First-principles data

Crystal, System, Method, Remark, Isotropic ²⁷Al hyperfine coupling a [MHz], Axial ²⁷Al hyperfine coupling b (A∥ = a + 2b) [MHz]
2H-AlN, "complex of a Zn substitutional on Al and an Al monovacancy (Zn_Al–V_Al), charge 0, spin 1, about Cs symmetry, nucleus: Al with 4 N at 1.84 to 1.89 Å, 1.89 Å from the atom with the most spin, mean of 2 alike", PBEsol on HSE06 geometries, the ground state is unsure; may be spin-contaminated; the isotropic part lacks core polarization, -12.2, 0.53